Computed values

HfZrGe2As2 [P4mm, tetragonal] was studied in r2SCAN meta-GGA (remark: without LO-TO splitting), where its top zone-centre optical mode equals 230 cm-1.

Within HSE06 hybrid DFT, EuMn2Bi2 [P-3m1, trigonal] (remark: not the ground state; without LO-TO splitting) is found to have a top zone-centre optical mode of 161 cm-1.